DFT results

formula	symmetry	method	density [g/cm³]	energy above competing phases [meV/atom]	cohesive energy [eV/atom]
SrCuTeF	P4/nmm	r2SCAN	5.98	11	4.33